Q: What does DFT-r2SCAN give for manganese beryllium tin arsenide (Mn₂Be₆SnAs₆) in P-31m?
A: The highest magnetic moment on any atom is 4.40 μ_B, the μ0M is 0.00 T and the E(lowest non-FM order) − E(FM) is -33 meV per magnetic atom.